Calculated properties

[DFT-r2SCAN] CuGa3O6 in R-3: average volume per atom = 9.6 Å3/atom
[DFT-r2SCAN] Sr2ZnGe in #11: average volume per atom = 29.8 Å3/atom
[DFT-r2SCAN] RuNb2O5 in #2: average volume per atom = 14.0 Å3/atom
[DFT-HSE06] InAlO3 in #194: average volume per atom = 10.8 Å3/atom
[DFT-PBEsol] Ti2CrZnAl4 in #123: average volume per atom = 14.6 Å3/atom
[r2SCAN+rVV10] Ag5PO4 in I-4: average volume per atom = 13.9 Å3/atom
[r2SCAN+rVV10] WZn3As4 in #2: average volume per atom = 18.2 Å3/atom
[r2SCAN+rVV10] TiAuP in #139: average volume per atom = 17.2 Å3/atom